Computed values

Compound, Case, Functional, Remark, Result
reaction NiCp2* + H* → Ni(Cp)* + CpH* on Al-terminated Ni2Al3(10-11), -, rev-vdW-DF2, "this method missed its lab check; the path may rise further; only an estimate, as no saddle converged", activation barrier from the separately adsorbed reactants 1.90 eV
reaction Ru(acac)3* + O* → Ru(acac)2* + CH3C(O)2CHC(CH3)O* on Ru(10-15) precovered with 5.9 O per nm², "1.69 nm² cell, acac: acetylacetonate", r²SCAN+rVV10//rev-vdW-DF2, "the same calculation in rev-vdW-DF2 missed its lab check on clean surfaces' barriers; the layer rearranges into a higher form than its reference, and a lower one may exist; the search may have missed a lower arrangement of the layer; the barrier may be too low, as DFT didn't follow the whole path; DFT didn't follow the whole path", activation barrier from the separately adsorbed reactants 1.92 eV
reaction Ir(CH2CHCHCH2)(Cp)* + O* → Ir(CH2CHCCH2)(Cp)* + OH* on Ir(211), -, optB88-vdW//rev-vdW-DF2, "the same calculation in rev-vdW-DF2 missed its lab check; the barrier may be far too high, as the path may not begin at the reactant's lowest pose", activation barrier from the separately adsorbed reactants 1.78 eV
MoO2Cl2* + SiI3* → MoO2Cl* + SiClI3* on Si-terminated h-MoSi2(10-11), -, rev-vdW-DF2, "this method missed its lab check; the surface itself rearranges; an adsorbate has partly split; a lower path, on which other bonds change too, may exist", activation barrier from the separately adsorbed reactants 2.30 eV
CH3OH* + Cl* -> CH3O* + HCl* on Rh (100), -, r²SCAN+rVV10//rev-vdW-DF2, "the same calculation in rev-vdW-DF2 missed its lab check; freeing the products takes more than this barrier; the path's real top is probably higher; only an estimate, as no saddle converged; a reactant or product has no intact minimum", activation barrier from the separately adsorbed reactants 1.60 eV
reaction NH* + O* → OH* + N* on Co/Si-terminated CoSi2(110), -, optB88-vdW//rev-vdW-DF2, the same calculation in rev-vdW-DF2 missed its lab check; the top lies below the separated reactants or products, activation barrier from the separately adsorbed reactants 1.43 eV
the reaction Ti(CH3)Cl3* + H* → Ti(CH3)Cl2* + HCl* on Si-terminated C54-TiSi2(111) precovered with 17.6 H per nm², 1.36 nm² cell, r²SCAN+rVV10//rev-vdW-DF2, "the same calculation in rev-vdW-DF2 missed its lab check on clean surfaces' barriers; the surface itself rearranges; the layer rearranges into a higher form than its reference, and a lower one may exist; it may split as it lands; the layer has a lower arrangement that the search missed; the barrier may be far too high, as the path may not begin at the reactant's lowest pose; the search may have missed a lower arrangement of the layer; may include a further rebuilding of the surface", activation barrier from the separately adsorbed reactants 3.28 eV
reaction Ti(CH3)Cl3* + H* → TiCl3* + CH4* on Al-terminated γ-TiAl(110) precovered with 8.8 H per nm², periodic surface cell of 1.37 square nanometres, r²SCAN+rVV10//rev-vdW-DF2, the same calculation in rev-vdW-DF2 missed its lab check on clean surfaces' barriers; the energy of spin polarization is rev-vdW-DF2's; the slab's lower magnetic state isn't used, activation barrier from the separately adsorbed reactants 0.89 eV
the reaction Co(tmeda)(CH3)Cl* + H* → Co(tmeda)Cl* + CH4* on Al/Co-terminated CoAl(110), tmeda: tetramethylethylenediamine, optB88-vdW//rev-vdW-DF2, "the same calculation in rev-vdW-DF2 missed its lab check; the path's real top is probably higher; only an estimate, as no saddle converged; further bonds break past the saddle", activation barrier from the separately adsorbed reactants 1.03 eV
Al(N(CH3)2)3* + CuI* → Al(N(CH3)2)3I* + Cu* over the η2-CuAl(001) surface terminated by Al and Cu (cell axes b < c < a), -, optB88-vdW//rev-vdW-DF2, "the same calculation in rev-vdW-DF2 missed its lab check; the barrier may be too low, as DFT didn't follow the whole path", activation barrier from the separately adsorbed reactants 1.16 eV
reaction Pt(CH3)3(Cp)* + H* → Pt(CH3)2(Cp)* + CH4* on Si-terminated PtSi(011) (axes b < a < c) precovered with 2.5 H per nm², periodic surface cell of 1.58 square nanometres, r²SCAN+rVV10//rev-vdW-DF2, the same calculation in rev-vdW-DF2 missed its lab check on clean surfaces' barriers, "activation barrier from the separately adsorbed reactants 1.13 eV; energy of the transition state less that on the clean surface, both relative to the gas 0.07 eV"
Si3H8* + Cl* → SiH3SiH2SiH2* + HCl* over the Co/Si-terminated (100) face of CoSi at an initial Cl coverage of 8.5 nm⁻², periodic surface cell of 1.17 square nanometres, r²SCAN+rVV10//rev-vdW-DF2, "the same calculation in rev-vdW-DF2 missed its lab check on clean surfaces' barriers; the surface itself rearranges; it may split as it lands; the layer rearranges into a higher form than its reference, and a lower one may exist; the barrier may be too high, as the path starts above the reactants' lowest state; the slab's lower magnetic state isn't used", activation barrier from the separately adsorbed reactants 2.05 eV
reaction Mo(C6H6)2* + O* → Mo(C6H6)* + cyclo[CH(O)CHCHCHCHCH]* on Mo(321), -, r²SCAN+rVV10//rev-vdW-DF2, "the same calculation in rev-vdW-DF2 missed its lab check; an adsorbate's ring lies on the surface, and has nearly left its metal; the barrier may be far too high, as the path may not begin at the reactant's lowest pose; only an estimate, as no saddle converged", activation barrier from the separately adsorbed reactants 2.67 eV
the reaction NH3* + F* → NH2* + HF* on Si-terminated HfSi(210) (axes b < c < a), -, rev-vdW-DF2, this method missed its lab check, activation barrier from the separately adsorbed reactants 1.84 eV
the reaction Zr(CH3O)* + H* → Zr* + CH3OH* on Al-terminated D023-ZrAl3(110), -, rev-vdW-DF2, "this method missed its lab check; the saddle is only one stage's, and another may be higher; DFT didn't follow the whole path", activation barrier from the separately adsorbed reactants 2.15 eV
Ni(CH2CHCH2)2* + H* → Ni(CH2CHCH2)* + CH3CHCH2* over the Al/Ni-terminated (110) face of NiAl at an initial H coverage of 10.7 nm⁻², periodic surface cell of 0.94 square nanometres, RPBE//rev-vdW-DF2, "the layer rearranges into a higher form than its reference, and a lower one may exist", activation barrier from the separately adsorbed reactants 0.89 eV